Simulation summary

[HSE06 on r2SCAN geometries] a-InZnO (In:Zn = 1:2), Zn atom (bonded to 4 O at 1.97 to 2.07 Å), defect-free, quenched sample 1 (remark: such values missed their lab check; a learned potential made the glass): ⁶⁷Zn C_Q = -17.5 MHz
[HSE06 on r2SCAN geometries] amorphous In-Ga-Zn oxide (In:Ga:Zn = 1:1:4), Zn atom (bonded to 4 O; 3.97 Å from the defect) at an O vacancy holding two H (charge +2; as one H on metal and a hydroxyl; the missing O was bonded to 4 Zn; nearest metals Zn at 2.0 Å, Zn at 2.3 Å, Zn at 2.3 Å, Zn at 2.3 Å and Zn at 3.5 Å) (remark: such values missed their lab check; a learned potential made the glass): ⁶⁷Zn C_Q = -16.9 MHz
[LAK on r2SCAN geometries] amorphous-phase InGaZnO₄, Zn atom (bonded to 5 O; 3.19 Å from the defect) at an O vacancy (charge +2; the missing O was bonded to 1 In, 2 Ga and 1 Zn; nearest metals In at 2.3 Å, Zn at 2.3 Å, Ga at 2.4 Å, Ga at 2.7 Å and Ga at 2.9 Å) (remark: such values missed their lab check; a learned potential made the glass; includes a lasting rearrangement of the glass; the sign means little, as η is near 1): ⁶⁷Zn C_Q = 21.8 MHz
[HSE06 on r2SCAN geometries] a-GaZnO (Ga:Zn = 1:5), Zn atom (bonded to 3 O and 1 H; to 4 O without the defect; 1.66 Å from the defect) at an O vacancy holding one H (charge +1; as H on metal; the missing O was bonded to 4 Zn; nearest metals Zn at 1.7 Å, Zn at 2.1 Å, Zn at 2.7 Å, Zn at 2.7 Å and Ga at 3.2 Å) (remark: such values missed their lab check; a learned potential made the glass): ⁶⁷Zn C_Q = 18.0 MHz